Calculated properties

Formula & Symmetry & System & Method & Remark & Result \\
\hline
GaNb$_{3}$C$_{2}$ & P6$_{3}$/mmc & point defect Hf$_\text{Nb}$ (3-fold site), 1-in-24 replacement & optB88-vdW & - & average DOS within approximately ±0.4 eV of the Fermi level 0.331 states/eV per atom \\
(010)-oriented AuRbCsP surface & Ama2 & d$_{slab}$ = 7.6 Å & DFT-r2SCAN & - & surface energy 0.36 J/m2 \\
PbS & P2$_{1}$/m & point defect Au$_\text{Pb}$ (6-fold site), 1-in-16 replacement & DFT-r2SCAN & - & unit-cell edge length a 5.899 Å; unit cell dimension b 3.994 Å; unit-cell edge length c 10.16 Å; mean dopant–neighbour distance over the 6 closest atoms 3.083 Å; atomic volume change ΔΩ/Ω$_{0}$ -1.560 % \\
SnIrSe$_{4}$ & C2/m & two-dimensional structure, 2L & r2SCAN+D3(BJ) & - & work function Φ 5.95 eV \\
(010)-oriented AlZr$_{2}$Si$_{2}$ surface & C2/c & d$_{slab}$ = 10.4 Å & optB88-vdW & doubtful: it includes the strain energy of another functional's geometry & surface energy 1.76 J/m2 \\
(010)-oriented In$_{2}$Mg surface & Cm & d$_{slab}$ = 6.7 Å & WC & - & work function Φ 3.68 eV \\
(100)-oriented Zn$_{3}$Au$_{2}$Sc$_{2}$ surface & C2/m & d$_{slab}$ = 4.4 Å & mBEEF & - & work function Φ 3.78 eV \\
(11$\bar{2}$0)-oriented KAsF$_{6}$ surface & R$\bar{3}$m & d$_{slab}$ = 15.0 Å & HISS & - & calculated E$_{gap}$ 9.41 eV \\